DFT results

According to HSE, monoclinic PbTi2GeW2O12 in #7 has a calculated energy band gap of 2.64 eV.
According to r²SCAN, La3Ru2P2O4 in I4/mmm has a calculated energy band gap of 0.00 eV.
At the vdW-DF3-opt2 level, rhombohedral GeAs4 in #166 shows a calculated energy band gap of 0.00 eV.
According to r²SCAN, TiCoB4 in Pbam has a calculated energy band gap of 0.00 eV.
At the r²SCAN level, WTc in P42/mmc shows a calculated energy band gap of 0.00 eV.
At the HSE level, orthorhombic IrAsS in #29 shows a calculated energy band gap of 2.22 eV.
According to HSE, hexagonal BaCsSb in #189 has a calculated energy band gap of 0.99 eV.
According to r²SCAN, triclinic ordered TlAgHg0.5Zn1.5As2Se6 in #1 has a calculated energy band gap of 1.70 eV.